Computed values

We ran DFT (r2SCAN) on a nitrogen atom occupying an oxygen lattice site adjacent to a titanium atom occupying an indium lattice site in bixbyite indium(III) oxide (charge 0, C1 symmetry, local vibrational mode: the 2nd highest of 3, mostly of atoms other than the defect's N, in a phonon gap) (remark: its lab check passed, but had no case like this; the structure may be metastable in r2SCAN) and found that its isotope shift of the harmonic wavenumber (¹⁵N in place of ¹⁴N at the defect's N) is -0.2 cm-1 and its isotope shift of the harmonic wavenumber (⁴⁶Ti in place of ⁴⁸Ti at a Ti 1.85 Å from the defect's N) is 1.3 cm-1.
We ran HSE06 on r2SCAN geometries on a Zn atom (bonded to 4 O; 3.75 Å from the defect) at an O vacancy (charge 0; the missing O was bonded to 4 Zn; nearest metals Zn at 1.3 Å, Zn at 1.7 Å, Zn at 1.8 Å, Zn at 2.9 Å and Zn at 3.5 Å) in a-Ga-Zn-O (cation ratio Ga:Zn = 1:5) (remark: such values missed their lab check; a learned potential made the glass; the sign means little, as η is near 1) and found that its quadrupole coupling C_Q of ⁶⁷Zn is 20.6 MHz.
We ran ωB97M-V//r2SCAN+rVV10 on the reaction Ga(CH3)3(g) → Ga(CH3)2* + CH3* (dissociative adsorption; Ga(CH3)2 goes to the Sb atom and CH3 to the Ga atom) at two bonded surface atoms (bare Ga and bare Sb) on unpassivated clean GaSb(110) surface (1.58 nm² cell) (remark: r2SCAN+rVV10 missed its lab check on barriers) and found that its activation barrier (from the adsorbed state) is 0.18 eV, its transition-state energy (relative to the separated reactants) is -0.67 eV, its reverse barrier is 0.67 eV and its overall barrier (largest rise from any state to a later one) is 0.18 eV.
We ran hybrid DFT (HSE06) on a cerium atom occupying a gallium lattice site in Ga3AlP4 (No. 215) (an ordered alloy) and found that its distance from the Ce atom to its nearest neighbour, P (charge 0) is 2.72 Å and its displacement of the Ce atom from the lattice site (charge 0) is 0.16 Å.
When interstitial H near the interface of Si3N4 on GaN(1-100) (2.2 Å into the GaN from interface 2, bonded to 1 N at charge +1, bonded to 3 Ga at charge -1) is calculated with hybrid DFT (HSE06) (remark: one site in one model; one charge is only metastable; its rebonding leaves an atom further out short of a bond; the defect moves or rebonds away from this site; the H stays a proton, with its electrons on the stack's own atoms; this method missed its lab check; includes rebonding), the vertical level above valence band of GaN (charge 0 to +1) is 2.22 eV, the relaxation energy after the vertical transition (charge 0 to +1) is 1.01 eV and the mass-weighted displacement ΔQ between the charge states (+1/0) is 3.6 amu^½ Å.
When an extra In atom in amorphous CaMgSi2O6 (charge +1, Fermi level at mid-gap, mean over cells' lowest sites) is calculated with PBEsol on r2SCAN geometries (remark: not checked against measurements; a learned potential made the glass), the solution energy (against bulk In) is 0.78 eV and the solution energy (against a free In atom) is -1.94 eV.
When a fluorine atom occupying an oxygen lattice site adjacent to a silicon atom occupying a hafnium lattice site in polar orthorhombic hafnia (No. 29) (charge 0, spin 1/2, on the O site with 3 Hf at a mean 2.10 Å, about C1 symmetry, nucleus: O with 3 Hf at 2.06 to 2.11 Å, 3.0 Å from the atom with the most spin) is calculated with hybrid DFT (HSE06) (remark: this charge is never the stable one; the electron may be partly the host's own), the isotropic ¹⁷O hyperfine coupling a is -29.1 MHz, the axial ¹⁷O hyperfine coupling b (A∥ = a + 2b) is -3.71 MHz, the quadrupole coupling eQVzz/h of ¹⁷O is 1.53 MHz, the field-gradient asymmetry η is 0.51, the net spin on the atom (in its Voronoi cell) is 0.049 electrons and the net s spin on the atom (in its PAW sphere) is 0.003 electrons.
When a Ga atom (bonded to 5 O at 1.89 to 2.16 Å) in Ga2O3 with an amorphous structure (defect-free, quenched sample 5) is calculated with r2SCAN with semicore states (remark: such values missed their lab check; a learned potential made the glass), the quadrupole coupling C_Q of ⁷¹Ga is 9.2 MHz.